DFT results

Mn4GeS8 (R-3m, #166), neutral vacancy on the S sublattice (3-fold site), 26-atom simulation cell, with respect to the elemental phases by DFT (PBEsol) -> formation energy E_f 1.0 eV
TiHf4CN4 (I4/m, #87), neutral native C interstitial, 30-atom simulation cell, with respect to the elemental phases by HSE06 hybrid DFT (remark: doubtful: it includes the strain energy of another functional's geometry) -> formation energy E_f 3.9 eV
NaCuZr2F11 (P-1), neutral Na-on-Zr antisite, 30-atom cell, from the pure elements by r2SCAN meta-GGA -> formation energy E_f 14.1 eV
NbTaSi3C5 (P3m1, #156), neutral Li interstitial defect, 40-atom simulation cell, with respect to the elemental phases by vdW-DF2 (remark: doubtful: it includes the strain energy of another functional's geometry) -> formation energy E_f 1.3 eV
Tl2PbZrS4 (thallium lead zirconium sulfide) (C2/c, #15), neutral antisite Zr on the Pb sublattice, 32-atom simulation cell, with respect to the elemental phases by r²SCAN+rVV10 (remark: doubtful: it includes the strain energy of another functional's geometry) -> formation energy E_f -1.1 eV
ordered CdS0.5Se0.5 (I41/amd, #141), neutral native Cd interstitial, 32-atom simulation cell, with respect to the elemental phases by MS0 (remark: doubtful: it includes the strain energy of another functional's geometry) -> formation energy E_f 1.9 eV
Ga7P4As3 (Cm, #8), neutral antisite As on the P sublattice (site 2 of 4), 42-atom simulation cell, with respect to the elemental phases by HSE06 hybrid DFT (remark: doubtful: it includes the strain energy of another functional's geometry) -> formation energy E_f 0.1 eV
WAl3 (C2/m), neutral Al vacancy (site 1 of 6), 32-atom cell, W-rich by DFT (PBEsol) -> formation energy E_f 2.2 eV
Y3RhGe3 (yttrium rhodium germanide) (P-1, #2), neutral vacancy on the Ge sublattice (next to 1 Ge, 1 Rh and 7 Y), 28-atom simulation cell, with respect to the elemental phases by PET-MAD-S 1.6 (machine-learned potential) -> formation energy E_f 2.8 eV
Y2ScN3 (yttrium scandium nitride) (Cmc21, #36), neutral vacancy on the Y sublattice, 36-atom simulation cell, with respect to the elemental phases by DFT (PBEsol) -> formation energy E_f 9.0 eV
MgCd5S2Te4 (P1), neutral Te vacancy (site 2 of 4), 24-atom cell, from the pure elements by LAK (remark: doubtful: it includes the strain energy of another functional's geometry) -> formation energy E_f 1.6 eV
GeSH2 (Cm, #8), neutral vacancy on the H sublattice (site 1 of 2), 36-atom simulation cell, with respect to the elemental phases by rVV10 -> formation energy E_f 1.1 eV